DFT results

YNi$_4$Al [Cmmm] was studied in r2SCAN, where its bulk resistivity at room temperature equals 13.0 micro-ohm cm. ordered TiSb$_{0.5}$P$_{0.5}$ [P6$_3$/mmc] was studied in r2SCAN, where its bulk resistivity at room temperature equals 31.0 micro-ohm cm.